Calculations on LaCu (Cmcm) with r2SCAN yield a shortest Cu–Cu bond length of 2.65 angstrom and a shortest La–Cu bond length of 2.97 angstrom.
Calculations on Mg3PdAu (Cmcm) with r2SCAN yield a shortest Mg–Pd bond length of 2.72 angstrom and a shortest Mg–Au bond length of 2.75 angstrom.
With r²SCAN+rVV10, we obtain for Rb3Nd2TbS6 (C2/m) a shortest Tb–S bond length of 2.79 angstrom, a shortest Nd–S bond length of 2.86 angstrom and a shortest Rb–S bond length of 3.30 angstrom.
Calculations on SrMnPuO6 (P-31c) with r²SCAN+U yield a shortest Mn–O bond length of 1.91 angstrom, a shortest Pu–O bond length of 2.06 angstrom and a shortest Sr–O bond length of 2.53 angstrom.
With r2SCAN, we obtain for Lu2MoO6 (C2/c) a shortest Mo–O bond length of 1.78 angstrom and a shortest Lu–O bond length of 2.13 angstrom.
With r2SCAN, we obtain for Zr5Al (Cmmm) a shortest Zr–Zr bond length of 3.09 angstrom and a shortest Zr–Al bond length of 3.10 angstrom.
With r2SCAN, we obtain for Ni12ZnSb3 (P4/mmm) a shortest Ni–Ni bond length of 2.49 angstrom, a shortest Ni–Zn bond length of 2.49 angstrom and a shortest Ni–Sb bond length of 2.57 angstrom.
Calculations on Hf4CO (P21/c) with r2SCAN yield a shortest Hf–C bond length of 2.24 angstrom and a shortest Hf–O bond length of 2.25 angstrom.
Calculations on Fr5IrO6 (C2/m) with r2SCAN yield a shortest Ir–O bond length of 1.91 angstrom and a shortest Fr–O bond length of 2.89 angstrom.
With r²SCAN+U+rVV10, we obtain for MoBr3 (P6_3/mcm) a shortest Mo–Br bond length of 2.62 angstrom.
Calculations on Rb3Mo10O30 (C2/m) with r²SCAN+U yield a shortest Mo–O bond length of 1.68 angstrom and a shortest Rb–O bond length of 2.80 angstrom.
With r2SCAN, we obtain for YCo3 (R-3m) a shortest Co–Co bond length of 2.35 angstrom and a shortest Y–Co bond length of 2.91 angstrom.